DFT results

compound; space group; system; method; remark; result
Sc2NbPt9; P4/mmm; Lu substituting for Sc, 1 in 4; LDA+U; -; density of states N(E) averaged over approximately E_F ± 0.4 eV 0.402 states/eV per atom
Cu1 Ni1 P1; F-43m, cubic; -; DFT-r2SCAN; -; lattice constant a 5.318 angstrom
Al7 Ga5; C2/m, monoclinic; -; DFT-PBEsol; -; density of states N(E) averaged over approximately E_F ± 0.4 eV 0.390 states/eV per atom
CaLa5; P4/mmm; (110) surface, 7.7 Å film; r2SCAN+SOC; doubtful: it includes the strain energy of another functional's geometry; specific surface energy 0.68 J/m2